Within r²SCAN+U, Ti2RuIr2SiO12 (Cmmm) is found to have a density of 7.32 g/cm³, an energy above competing phases of 73 meV/atom and a states at Fermi level of 0.13 per eV per atom.

Within r²SCAN, the Mn-Co-Ga compound Mn₂Co₄Ga (R3̄m) is found to have a density of 8.54 g/cm³, an energy above competing phases of 15 meV/atom, a cohesive energy of 4.21 eV/atom and a states at Fermi level of 0.60 per eV per atom.

Within r²SCAN, SrNbWTe5 (P4/nbm) is found to have a density of 6.97 g/cm³, an energy above competing phases of 320 meV/atom, a cohesive energy of 3.88 eV/atom and a states at Fermi level of 0.43 per eV per atom.

C₃Sb₅As (P3̄) was studied in r²SCAN+rVV10, where its density equals 5.87 g/cm³, its energy above competing phases equals 14 meV/atom, its cohesive energy equals 4.45 eV/atom and its states at Fermi level equals 0.06 per eV per atom.

the yttrium aluminum nitride YAl₂N₃ (Cmc2₁) was studied in r²SCAN, where its density equals 4.12 g/cm³, its energy above competing phases equals 99 meV/atom and its cohesive energy equals 5.92 eV/atom.

AuScGeO₅ (P2₁2₁2₁) was studied in r²SCAN+rVV10, where its density equals 7.27 g/cm³, its energy above competing phases equals 14 meV/atom and its cohesive energy equals 5.29 eV/atom.

Within r²SCAN, the Mg-Mn-Ni compound Mg₂MnNi₃ (R3̄m) is found to have a density of 5.66 g/cm³, an energy above competing phases of 31 meV/atom, a cohesive energy of 3.60 eV/atom and a states at Fermi level of 0.47 per eV per atom.

In experiments on MoO3 (Pnma), the density is 4.69 g/cm³ (298 K). In experiments on MoO3 (orthorhombic, Pnma), the cohesive energy is 2136 kJ/mol (atomization energy at 0 K). the molybdenum oxide MoO₃ (Cmcm) (spin polarization neglected) was studied in r²SCAN+rVV10, where its density equals 4.23 g/cm³ and its cohesive energy equals 5.71 eV/atom.

Within r²SCAN, the Th-Mo-Os compound Th₂MoOs₃ (R3̄m) is found to have a density of 16.06 g/cm³, a cohesive energy of 7.21 eV/atom and a states at Fermi level of 0.898 per eV per atom.

FeIn₂SiSe₆ (P2₁2₁2) was studied in r²SCAN+rVV10, where its density equals 4.91 g/cm³, its energy above competing phases equals 25 meV/atom and its cohesive energy equals 3.67 eV/atom.

Within r²SCAN, RbCeHgO3 (C2/m) is found to have a density of 5.87 g/cm³, an energy above competing phases of 138 meV/atom and a cohesive energy of 4.49 eV/atom.

Within r²SCAN, the calcium indium oxide CaIn₂O₂ (P2₁/c) is found to have a density of 5.69 g/cm³, an energy above competing phases of 58 meV/atom, a cohesive energy of 4.37 eV/atom and a states at Fermi level of 0.16 per eV per atom.